Simulation summary

crystal & symmetry & functional & theoretical least direct gap [eV] \\
\hline
Sr$_{2}$Bi$_{2}$O$_{2}$Te$_{3}$ & No. 12 & DFT-HSE06 & 1.64 \\